Simulation summary

When a surface Co atom (bonded to 9 Co, and to C of the adsorbate; 0.1 Å above the adsorbate-free surface's top heavy atom) beside intact adsorbed W(CO)6 on clean Co(0001) surface (coverage 1.19 per nm²) is calculated with PBEsol ΔSCF on r2SCAN+rVV10 geometries (remark: its lab check passed, but had no case like this; its calibration, in a metal, may not carry over; at best metastable, as a reacted form is lower; about the mean of a spin-split line), the core-level Co 2p3/2 binding energy (from the Fermi level, calibrated to one measured line) is 778.43 eV.